Computed values

Crystal	Space group	System	Functional	Remark	Result
HfZrO₄	Cmmm, No. 65	Pb_Zr center	DFT (r2SCAN)	this charge state isn't settled	nearest-neighbour Pb–O distance, charge state +1 2.13 angstrom; distance of the Pb atom from the lattice site, charge +1 0.09 angstrom
tetragonal HfO₂	-	Pb_Hf center	DD-RSH-CAM	this charge state isn't settled	nearest-neighbour Pb–O distance, charge state +2 2.04 angstrom; distance of the Pb atom from the lattice site, charge +2 0.27 angstrom; nearest-neighbour Pb–O distance, charge state 0 2.08 angstrom; distance of the Pb atom from the lattice site, charge 0 0.00 angstrom; nearest-neighbour Pb–O distance, charge state -2 2.41 angstrom; distance of the Pb atom from the lattice site, charge -2 0.00 angstrom
ZnO	-	Pb_Zn center	DD-RSH-CAM	-	nearest-neighbour Pb–O distance, charge state +2 2.02 angstrom; distance of the Pb atom from the lattice site, charge +2 0.03 angstrom; nearest-neighbour Pb–O distance, charge state +1 2.14 angstrom; distance of the Pb atom from the lattice site, charge +1 0.04 angstrom; nearest-neighbour Pb–O distance, charge state 0 2.23 angstrom; distance of the Pb atom from the lattice site, charge 0 0.09 angstrom